LDA predicts that a ZrSSe (Se-Zr-S from the bottom) on SnSe₂ bilayer in AbC AbC stacking (stacking written from the bottom layer up, anion sites capitalized, lattice mismatch fully accommodated by strain) (remark: not checked against measurements) has an interlayer separation measured between the facing planes of atoms of 2.804 Å, a potential step ΔV (upper minus lower vacuum) of 85.1 mV, a rigid-layer shear mode frequency of 19.5 1/cm and a layer-breathing phonon frequency with the layers treated as rigid of 35.9 1/cm.

PBEsol gives the band of the bend of OH bonded to two Al and Ru (mixed with the bend of OH bonded to two Al; the 3rd highest in wavenumber of 3 such; 2 modes per cell) at the reacting site after the step O-H* + RuCp2 → O-Ru(C5H5)* + CpH on hydroxyl-covered (0001) face of alpha-Al₂O₃ with 15.3 bridged OH groups/nm² (in-plane cell area of 1.4 nm²) (remark: not checked against measurements; the product may have lower forms; rough, from few k-points) an in-plane infrared intensity Ix + Iy per cell of 380 km/mol.

r2SCAN gives a Ga atom (bonded to 4 O; 3.73 Å from the defect) at an O vacancy holding one H (charge -1; as H on metal; the missing O was bonded to 1 In, 1 Ga and 1 Zn; nearest metals Ga at 1.5 Å, In at 1.8 Å, Zn at 2.1 Å, In at 3.6 Å and In at 3.6 Å) in amorphous In-Ga-Zn-O (In:Ga:Zn = 2:1:1) (remark: not checked against measurements; a learned potential made the glass; it may ionize in a larger cell; metals trap two of the electrons, and in HSE06 such forms are almost never as stable as charge +1; without the cell's charged background, about 0.2 eV higher per unit of positive charge; with the core hole its sign may differ) a Ga 1s BE shift (initial state only) vs. mean Ga BE of the defect-free film of 0.08 eV and a Ga 1s binding energy shift without final-state effects, relative to the same atom in the absence of the defect of 0.04 eV.

r2SCAN+rVV10 gives the etch step (*GeH)(*Si)2Si(OH) + H2O(g) → (*GeH)(*Si)Si(OH)2 + *SiH (H2O breaking the Si-Si back bond) on mixed OH/H termination of Si₀.₅Ge₀.₅(100), with OH on the dimer Si and H on the dimer Ge, on alternate sides of the row (site Si initially bonded to O (1.66 Å), Si (2.35 Å), Si (2.37 Å) and Ge (2.47 Å), 1.22 nm² cell) (remark: not checked against measurements; one random arrangement of the alloy) a reactant adsorption energy before reaction (negative means binding) of -0.66 eV, an E(product) − E(separated reactants) of -0.62 eV and a reaction energy from the separated reactants to the product, at the best site found of -0.67 eV.

G0W0@ωB97X-D3(BJ)//ωB97X-D3(BJ) predicts that gaseous HfF2(NMe2)2 (name: bis(dimethylamido)difluorohafnium) (remark: not checked against measurements) has an IE of occupied level 7, numbered from the top with degenerate levels merged of 14.1 eV, an IE of occupied level 8, numbered from the top with degenerate levels merged of 14.4 eV, an IE of occupied level 9, numbered from the top with degenerate levels merged of 14.8 eV, an IE of occupied level 10, numbered from the top with degenerate levels merged of 15.4 eV, an IE of occupied level 11, numbered from the top with degenerate levels merged of 15.8 eV and an IE of occupied level 12, numbered from the top with degenerate levels merged of 16.2 eV.

r2SCAN + one-dimensional multiphonon theory with HSE06 coupling predicts that the vacancy–Ti complex (v_{N}–Ti_{Si}) in β-silicon nitride (P6₃/m, No. 176) (at the N site with 3 Si neighbors (average distance 1.74 Å), spin moment 1 μB in the -2 charge state and 2 μB in the -3 charge state) (remark: the spin is unsure; the repulsion is overstated; such values missed their lab check badly, and real capture can be far faster) has a direct non-radiative multiphonon capture cross-section for electrons at 300 K, defect initially in charge state -2 of 3.5e-22 cm².

r2SCAN on HSE06 geometries predicts that the Li–Cl complex (Li_{Ga}–Cl_{O}) in β-gallium oxide (charge +1, spin 1, on the Ga site with 4 O at a mean 1.84 Å and the O site with 3 Ga at a mean 1.91 Å, about Cs symmetry, nucleus: Ga with 4 O at 1.82 to 1.89 Å, 1.89 Å from the atom with the most spin, mean of 2 alike) (remark: the isotropic part lacks core polarization; in a test radical the isotropic part was over 25% off the all-electron value) has a Fermi contact term for ⁶⁹Ga of -37.2 MHz and a b(⁶⁹Ga) (axial hf term, A∥ = a + 2b) of 0.70 MHz.

r2SCAN+rVV10 gives wurtzite GaN with Be on 25% of the cation sites and Zr on 25% of the cation sites (stress-free, one quasi-random Ga24Be12Zr12N48 cell) (remark: not checked against measurements) a thickness-mode electromechanical coupling coefficient kt² of 6.1 %.

rev-vdW-DF2//r2SCAN+rVV10 gives the etch step I2(g) → I (held as an anion, near the surface but with no covalent bond to it) + I (on a further Si), with the surface's Si-Si parted, and Si-H formed (the first reaction of I2 near the Si-Si back bond of (*Si)SiI3; once the site has reacted with 2 HI) on silicon (100) surface in the 2×1 reconstruction with one hydrogen atom at each end of every dimer (simulation cell of 1.18 nm²) (remark: r2SCAN+rVV10 missed its lab check on barriers; another bond may react more easily; the saddle covers only part of the step) an activation barrier relative to the adsorbed reactants of 0.95 eV, a transition state energy ETS referenced to the free reactants of 0.37 eV, a backward barrier of 0.36 eV and a largest energy rise from any state to a later one on the reaction profile (overall barrier) of 0.95 eV.

PBEsol on HSE06 geometries predicts that Hg on Al's site in wurtzite AlN (P63mc) (charge 0, spin 1/2, about C3v symmetry, nucleus: N with 4 Al at 1.91 to 1.92 Å, 5.25 Å from the atom with the most spin) has an isotropic hyperfine parameter A_iso of ¹⁴N of 4.55 MHz, a dipolar hyperfine coupling T of ¹⁴N (A∥ = A_iso + 2T) of 1.64 MHz, a ¹⁴N nuclear quadrupole coupling constant of 0.25 MHz and a net unpaired spin inside the atomic Voronoi polyhedron of 0.033 electrons.

PBEsol ΔSCF on r2SCAN geometries predicts that a Ti atom (bonded to 1 C at 2.09 Å and 5 N at 2.10 to 2.17 Å; bonded to the added C; 2.3 Å into the electrode from the electrode's outer plane that the polarization points towards) at C on N's site (1.1 Å into the electrode from the electrode's outer plane that the polarization points towards) in a stack of TiN(111)/orthorhombic Hf₀.₅Zr₀.₅O₂/TiN(111) stack with 5.6 additional O atoms per nm² (remark: atoms' shifts narrowly missed their lab check; one small model of the interface; the oxide has a head-to-head domain wall) has a Ti 2p3/2 BE (vs. EF, calibrated to one measured line) of 455.50 eV, a Ti 2p core-level shift (CLS) referenced to the mean binding energy within the electrode in the absence of the defect of -0.09 eV, an initial-state Ti 2p CLS vs. the mean electrode-interior line without the defect of -0.19 eV and a screening term of ΔBE(Ti 2p) vs. avg. BE inside the electrode without the defect of 0.10 eV.

r2SCAN predicts that near-interfacial oxygen vacancy in the HfO₂/Ge(001) system (1.2 Å into the amorphous HfO2 from interface 1, the upper (001) face of Ge against HfO2, at a site bonded to 1 Ge + 1 Hf) (remark: one site in one model; one charge is only metastable; includes a wider rearrangement of the stack; the defect moves or rebonds away from this site; not converged with the cell's size; a lower structure may be missing; the same calculation in HSE06 missed its lab check) has an ε(+2/+1) − E_VBM, Ge of 2.86 eV and an ε(+2/0) − E_VBM, Ge of 1.34 eV.